First-principles data

r2SCAN predicts that hexagonal Rb₂B₄N₄S (P6₃/mmc, no. 194) has a magnetic moment of 0.00 μB per atom.
PBEsol gives SiC: 4H-SiC with 1 C, 2 N and 1 P added, and 3 Si removed, structure a411e8 an E − E_start of -1.05 eV.
HSE06 gives rhombohedral lanthanum copper sulfide (LaCuS₂) (R3̄m, no. 166) a calculated minimum direct energy gap of 3.62 eV.
r2SCAN gives BN: monolayer hexagonal BN with 2 B removed, structure 0c0a55 an E − E_start of -1.94 eV.